{"formula": "F at a subsurface interstitial site of FM Co(0001)", "case": "the most weakly bound atom of an adsorbed layer of 10.5 F atoms/nm² (5 per cell), with the others left on the surface, most stable site 2.15 to 4.3 Å deep", "xc": "BEEF-vdW on rescaled rev-vdW-DF2 geometries", "remark": "the same calculation in rev-vdW-DF2 missed its lab check on pure metals; metastable, as a structure with a displaced host atom lies lower; reference state: metastable, as a structure with another adatom moved lies lower", "energy relative to F on the surface [eV]": 3.98}
{"formula": "interstitial F in the subsurface of Ni/Si-terminated NiSi(010)", "case": "axes b < a < c, the most weakly bound atom of an adsorbed layer of 10.4 F atoms/nm² (6 per cell), with the others left on the surface, most stable site up to 2.15 Å deep", "xc": "RPBE on rescaled rev-vdW-DF2 geometries", "remark": "the same calculation in rev-vdW-DF2 missed its lab check on pure metals; a whole plane shifted sideways, so it may depend on the slab's size; metastable, as a structure with a displaced host atom lies lower; reference state: metastable, as a structure with a displaced host atom lies lower", "energy relative to F on the surface [eV]": 3.47}
{"formula": "γ-TiAl(110), Al termination, with F in a subsurface interstitial site", "case": "indices of the four-atom cell, the most weakly bound atom of an adsorbed layer of 4.4 F atoms/nm² (3 per cell), with the others left on the surface, most stable site 2.15 to 5 Å deep", "xc": "rev-vdW-DF2", "remark": "this method missed its lab check on pure metals", "energy relative to F on the surface [eV]": 2.51}
{"formula": "F at a subsurface interstitial site of Pd(111)", "case": "the most weakly bound atom of an adsorbed layer of 10.1 F atoms/nm² (6 per cell), with the others left on the surface, most stable site 2.15 to 4.3 Å deep", "xc": "rev-vdW-DF2", "remark": "this method missed its lab check on pure metals; metastable, as a structure with a displaced host atom lies over 1 eV lower; reference state: metastable, as a structure with a displaced host atom lies lower", "energy relative to F on the surface [eV]": 2.39}
{"formula": "interstitial F in the subsurface of Si-terminated tetragonal MoSi₂(112)", "case": "the most weakly bound atom of an adsorbed layer of 9.7 F atoms/nm² (8 per cell), with the others left on the surface, most stable site up to 2.15 Å deep", "xc": "RPBE on rescaled rev-vdW-DF2 geometries", "remark": "the same calculation in rev-vdW-DF2 missed its lab check on pure metals", "energy relative to F on the surface [eV]": 5.52}
{"formula": "interstitial F in the subsurface of Al/Ni-terminated NiAl(110)", "case": "the most weakly bound atom of an adsorbed layer of 5.7 F atoms/nm² (4 per cell), with the others left on the surface, most stable site up to 2.15 Å deep", "xc": "rev-vdW-DF2", "remark": "this method missed its lab check on pure metals", "energy relative to F on the surface [eV]": 1.81}
{"formula": "interstitial fluorine just below the scandium-terminated (010) surface of ScSi", "case": "axes c < a < b, the most weakly bound atom of an adsorbed layer of 5.2 F atoms/nm² (3 per cell), with the others left on the surface, most stable site 2.15 to 4.3 Å deep", "xc": "RPBE on rescaled rev-vdW-DF2 geometries", "remark": "the same calculation in rev-vdW-DF2 missed its lab check on pure metals", "energy relative to F on the surface [eV]": 1.56}